Compound & Space group & Case & Functional & Result \\
\hline
InNbO3 & #99 & - & HSE06 & calculated smallest direct gap 2.629 eV \\
body-centered cubic columbium & - & ε_biax = +2% in the (001) plane, all other strains zero & GFN1-xTB (tight binding) & energy relative to the unstrained cell 10.68 meV/atom; mean in-plane stress, positive in tension 3.903 GPa \\